Within rev-vdW-DF2, the band of the antisymmetric deformation of CH3 bonded to In and Mo (the lower in wavenumber of 2 such; one mode per cell) at the reacting site after the step InMe3 → InMe2* + Me* on uncovered (110) face of molybdenum (computational cell 1.1 nm² in area) (remark: not checked against measurements; the product may have lower forms) is found to have an infrared intensity (per cell, field normal to the surface) of 0.1 km/mol. The band of the bend of OH bonded to Si (mixed with the Si-O stretch of OH bonded to Si; motion of the slab's own bonds; the 2nd highest in wavenumber of 3 such; one mode per cell) at the reacting site before the step O-H* + (O)2Hf(C5H5)(NMe2)* → (O)3Hf(C5H5)* + HNMe2 (earlier: HfCp(NMe2)3 binds at O-H and loses NMe2 as HNMe2, then the grafted group loses NMe2 as HNMe2 to another O-H) on amorphous SiO2 with 4.1 OH per nm² (1.5 nm² cell) was studied in PBEsol (remark: not checked against measurements; one small patch, and a learned potential made the glass), where its infrared intensity (per cell, field normal to the surface) equals 4.1 km/mol. Within rev-vdW-DF2, the band of the Ru-C stretch of C bonded to three C and Ru (mixed with the antisymmetric Ru-C stretch of CH bonded to two C and Ru; one mode per cell) at the reacting site after the step O-H* + Ru(EtCp)2 → O-Ru(EtCp)* + EtCpH on hydroxylated α-Al₂O₃(0001) with a bridging OH density of 15.3 nm⁻² (computational cell 1.4 nm² in area) (remark: not checked against measurements; the product may have lower forms) is found to have an infrared intensity (per cell, field normal to the surface) of 0.0 km/mol. The band of the antisymmetric N-C stretch of CH3 bonded to N (mixed with the rock of CH3 bonded to N; 3 modes per cell) at the reacting site after the step O-H* + Hf(NMe2)4 → O-Hf(NMe2)3* + HNMe2 on OH/4H-SiC(0001) (1 ML, Si on-top sites) (computational cell 1.0 nm² in area) was studied in r2SCAN+rVV10 (remark: not checked against measurements; an idealized termination; the product may have lower forms), where its infrared intensity (per cell, field normal to the surface) equals 16 km/mol. The band of the antisymmetric Hf-O stretch of OH bonded to two Hf (mixed with the bend of OH bonded to two Hf; symmetric Hf-O stretch of OH bonded to two Hf; 3 modes per cell) at the reacting site before the step O-H* + MoO2Cl2 → O-MoO2Cl* + HCl on HfO₂(001) (monoclinic, hydroxylated, 7.6 bridging OH/nm²) (computational cell 1.1 nm² in area) was studied in r2SCAN+rVV10 (remark: not checked against measurements; less sure, as it couples to atoms that were held), where its infrared intensity (per cell, field normal to the surface) equals 9.2 km/mol. Within rev-vdW-DF2, the band of the scissor of NH2 bonded to Si (one mode per cell) at the reacting site before the step N-H* + B2H6 → N-B2H5* + H2 on β-Si₃N₄(0001) covered with NH₂ (6.0 nm⁻²) and NH (6.0 nm⁻²) (computational cell 1.5 nm² in area) (remark: not checked against measurements) is found to have an infrared intensity (per cell, field normal to the surface) of 28 km/mol. The band of the skeletal bend at N bonded to two C and two Rh (mixed with the symmetric Rh-N stretch of N bonded to two C and two Rh; rock of CH3 bonded to N; the higher in wavenumber of 2 such; one mode per cell) at the reacting site before the step NMe2* + H* → HNMe2 (earlier: HNMe2 dissociates at a bond to H) on uncovered (111) face of rhodium (computational cell 1.0 nm² in area) was studied in PBEsol (remark: not checked against measurements), where its infrared intensity (per cell, field normal to the surface) equals 0.1 km/mol. The band of the symmetric Ge-H stretch of GeH3 bonded to Sn (one mode per cell) at the reacting site after the step Ge2H6(g) → GeH3* + GeH3* (at the two atoms of one dimer (bare Si and bare Sn)) on otherwise H-covered Si(001)-2×1 (2.4 nm² cell) was studied in PBEsol (remark: not checked against measurements; the product may have lower forms; rough, from few k-points), where its infrared intensity (per cell, summed over both in-plane directions) equals 34 km/mol. Within PBEsol, the band of the bend of OH bonded to two La (mixed with the bend of OH bonded to three La; the 2nd highest in wavenumber of 3 such; one mode per cell) at the reacting site before the step O-H* + HfCl4 → O-HfCl3* + HCl on hydroxylated hexagonal La2O3(0001), with 10.0 OH per nm² (1.2 nm² cell) (remark: not checked against measurements; one of several forms of this termination; rough, from few k-points) is found to have an infrared intensity (per cell, summed over both in-plane directions) of 200 km/mol. Within r2SCAN+rVV10, the band of the bend of CH bonded to two C and Ru (mixed with the C-C stretch of CH bonded to two C and Ru; the 2nd highest in wavenumber of 7 such; one mode per cell) at the reacting site after the step RuCp2 → C10H9Ru* + H* (RuCp2 dissociates at a C-H bond of a ring) on Ir(111), with a quarter layer of O in fcc hollows (2×2) (1.0 nm² cell) (remark: not checked against measurements; the product may have lower forms) is found to have an infrared intensity (per cell, field normal to the surface) of 0.1 km/mol. Within PBEsol, the band of the antisymmetric N-H stretch of weakly hydrogen-bonded NH2 bonded to Al (2 modes per cell) at the reacting site before the step N-H* + N-Hf(NH2)3* → (N)2Hf(NH2)2* + NH3 (earlier: HfCl4 binds at N-H and loses Cl as HCl, then NH3 replaces the grafted group's Cl with NH2, releasing HCl (three times)) on (101̄0) surface of AlN with one NH₂ group bonded to each outermost aluminum and one hydrogen atom to each outermost nitrogen (computational cell 0.9 nm² in area) (remark: not checked against measurements; another conformer than in r2SCAN+rVV10) is found to have an infrared intensity (per cell, field normal to the surface) of 4.2 km/mol. The band of the rock of CH3 bonded to N (the highest in wavenumber of 3 such; one mode per cell) at the reacting site before the step SiMe3* → SiMe2* + Me* (earlier: SiMe3(NMe2) dissociates at its bond to NMe2) on bare Ru(0001) (1.0 nm² cell) was studied in PBEsol (remark: not checked against measurements), where its infrared intensity (per cell, field normal to the surface) equals 2.1 km/mol. The band of the antisymmetric C-H stretch of CH3 bonded to C (4 modes per cell) at the reacting site before the step O-H* + O-SiH2(NEt2)* → (O)2SiH2* + HNEt2 (earlier: SiH2(NEt2)2 binds at O-H and loses NEt2 as HNEt2) on amorphous InGaZnO₄ with a surface OH density of 6.9 nm⁻² (computational cell 1.2 nm² in area) was studied in rev-vdW-DF2 (remark: not checked against measurements; one small patch, and a learned potential made the glass), where its infrared intensity (per cell, field normal to the surface) equals 37 km/mol. The band of the antisymmetric N-C stretch of CH3 bonded to N (3 modes per cell) at the reacting site after the step Ge-H* + Hf(NMe2)4 → Ge-Hf(NMe2)3* + HNMe2 on dimerized Ge(100) slab (2×1 reconstruction, one terminal H per dimer atom) (computational cell 1.3 nm² in area) was studied in PBEsol (remark: not checked against measurements; the product may have lower forms; rough, from few k-points), where its infrared intensity (per cell, summed over both in-plane directions) equals 98 km/mol. Within PBEsol, the band of the rock of CH3 bonded to Si (mixed with the wag of SiH2 bonded to C and Si; 2 modes per cell) at the reacting site after the step SiH3CH3(g) → SiH2CH3* + H* (at the two atoms of one dimer (bare Si and bare Si)) on clean Si₀.₂₅Ge₀.₇₅(001) with the 2×1 reconstruction (computational cell 2.5 nm² in area) (remark: not checked against measurements; the product may have lower forms) is found to have an infrared intensity (per cell, field normal to the surface) of 97 km/mol.